[r²SCAN+rVV10] diamond(111) covered with H, neutral Al atom on C's site, 0.88 nm² surface cell: average bond length between Al in the outermost atomic layer and its host neighbors = 1.91 Å, avg. Al-host bond length (Al in atomic layer 2) = 1.84 Å, average length of the Al–host bonds at a top-layer site lacking its H = 1.80 Å